First-principles data

According to transition-state theory on r2SCAN+rVV10, HfCl4 adsorbed on a full inhibitor layer of pivalic acid (bound by tBuCOOH → C5H9O2* + ½ H2; 3.8 per nm²), less one molecule per cell, on clean Ru(0001) (in-plane cell area 1.57 nm², pressure of the gas 10 Pa) (remark: not checked against measurements; it binds more strongly between the inhibitors; with estimated vibrations) has a common logarithm of the fraction of sites occupied by the intact molecule at equilibrium at 250 °C, disregarding reactions of -8.1.
At the r2SCAN meta-GGA level, an O atom (bonded to 3 In; to 3 In and 1 Ga without the defect; 2.08 Å from the defect) at an O vacancy (charge +2; the missing O was bonded to 3 In and 1 Ga; nearest metals In at 2.2 Å, In at 2.3 Å, Ga at 2.3 Å, In at 2.7 Å and In at 3.4 Å) in amorphous InGaZnO4 (cooled at 270 K/ps) (remark: such values missed their lab check; a learned potential made the glass; the structure isn't a minimum in HSE06) shows a ¹⁷O quadrupole coupling constant (C_Q) of 5.99 MHz and a quadrupolar asymmetry parameter η_Q of 0.48.
At the r2SCAN+rVV10 level, the band of the Si-O stretch of OH bonded to Si (mixed with the motion of the slab's own bonds; the higher in wavenumber of 2 such; one mode per cell) at the reacting site before the step O-H* + SiHCl3 → O-SiHCl2* + HCl on amorphous SiO₂ with 4.1 OH/nm² (cell area 1.5 nm²) (remark: such values missed their lab check in r2SCAN+rVV10; one small patch, and a learned potential made the glass) shows a harmonic frequency of 964 cm⁻¹ and a harmonic band position after H → D exchange of 944 cm⁻¹.
At the r2SCAN ΔSCF on r2SCAN+rVV10 geometries level, a C atom (bonded to O and 2 C, and to 2 Mo of the surface) of intact adsorbed acetylacetone (enol) on clean Mo(110) (0.89 nm⁻² coverage) (remark: not checked against measurements) shows a core-level C 1s binding-energy shift (relative to C bonded to O and 2 C in gaseous Hacac, 1.31, 1.38 and 1.49 Å from its heavy neighbours, after adding the adsorbate-free surface's work function) of -2.11 eV, an initial-state part of the C 1s shift (relative to C bonded to O and 2 C in gaseous Hacac, 1.31, 1.38 and 1.49 Å from its heavy neighbours, after adding the adsorbate-free surface's work function) of 1.00 eV and a final-state (screening) part of the C 1s shift (relative to C bonded to O and 2 C in gaseous Hacac, 1.31, 1.38 and 1.49 Å from its heavy neighbours, after adding the adsorbate-free surface's work function) of -3.11 eV.